Calculated properties

HfTi2VO8 in Pm, neutral Hf-on-Ti antisite (site 2 of 2), 24-atom cell by DFT-PBEsol => total spin magnetic moment of the cell 2 Bohr magnetons, highest spin magnetic moment among all atomic sites 0.766 Bohr magnetons
Si2C3 in I-4m2, B substituting for C (site 4 of 4), 16.7% B by DFT-PBE (remark: doubtful) => total spin magnetic moment of the cell 0.115 Bohr magnetons, highest spin magnetic moment among all atomic sites 0.042 Bohr magnetons
Pb2TiVO6 in P4/mmm, arsenic at the oxygen position (site 1 of 5), x_As = 8.33% by DFT (LDA) => total spin magnetic moment of the cell 0.297 Bohr magnetons, highest spin magnetic moment among all atomic sites 0.239 Bohr magnetons
K3SbTe4 in I-43m, arsenic at the tellurium position, 1 out of 16 by DFT (LDA) => total spin magnetic moment of the cell 1.038 Bohr magnetons, highest spin magnetic moment among all atomic sites 0.720 Bohr magnetons
Hf3Ge3N8 in R3, neutral N vacancy (next to 1 Ge and 2 Hf), 28-atom cell by DFT-PBE => total spin magnetic moment of the cell 1 Bohr magnetons, highest spin magnetic moment among all atomic sites 0.330 Bohr magnetons
Bi2V2O7Cl in P1, near configuration by DFT-PBEsol => total spin magnetic moment of the cell 2 Bohr magnetons, highest spin magnetic moment among all atomic sites 1.023 Bohr magnetons, E(pair) − E(isolated defects) -0.276 eV
hexagonal Rb3Sb in P63/mmc, Ge substituting for Sb, 1 in 6 by DFT-PBEsol (remark: doubtful: the moment doesn't fit the electron count, so bands are partly filled on this k-mesh) => total spin magnetic moment of the cell 1.249 Bohr magnetons, highest spin magnetic moment among all atomic sites 0.312 Bohr magnetons
α-Ge3N4, neutral nitrogen vacancy (site 2 of 4), 28 atoms per supercell by r²SCAN+rVV10 => total spin magnetic moment of the cell 1 Bohr magnetons, highest spin magnetic moment among all atomic sites 0.051 Bohr magnetons
wurtzite AlN, zinc at the aluminum position, 1 out of 24 by DFT-PBEsol => total spin magnetic moment of the cell 0.924 Bohr magnetons, highest spin magnetic moment among all atomic sites 0.211 Bohr magnetons
SiSe2 in C2/c, chlorine at the selenium position, 1 out of 24 by DFT (LDA) (remark: doubtful) => total spin magnetic moment of the cell 0.000 Bohr magnetons, highest spin magnetic moment among all atomic sites 0.000 Bohr magnetons
GaAl4P4As in Cm, neutral Al vacancy (site 4 of 4), 30-atom cell by DFT-PBE (remark: doubtful: the moment doesn't fit the electron count, so bands are partly filled on this k-mesh) => total spin magnetic moment of the cell 2.036 Bohr magnetons, highest spin magnetic moment among all atomic sites 0.239 Bohr magnetons
ilmenite-type LiNbO3 in R-3, molybdenum at the niobium position, 1 out of 8 by WC => total spin magnetic moment of the cell 1 Bohr magnetons, highest spin magnetic moment among all atomic sites 0.639 Bohr magnetons